Calculated properties

According to r2SCAN, Cu₆ZnIn (space group No. 25) has a distance between nearest copper atoms of 2.52 Å, a minimum Cu–Zn interatomic distance of 2.58 Å and a minimum Cu–In interatomic distance of 2.66 Å. According to r2SCAN, Ta₃RuAl₂C (space group No. 227) has a minimum Ta–C interatomic distance of 2.20 Å and a minimum Ru–Al interatomic distance of 2.53 Å. At the r2SCAN+rVV10 level, AgGaP₂S₆ (space group No. 61) shows a minimum P–S interatomic distance of 1.97 Å, a minimum Ga–S interatomic distance of 2.27 Å and a minimum Ag–S interatomic distance of 2.49 Å. According to r2SCAN, ZnGe2F6 (space group C2/c) has a minimum Ge–F interatomic distance of 1.86 Å and a minimum Zn–F interatomic distance of 1.99 Å.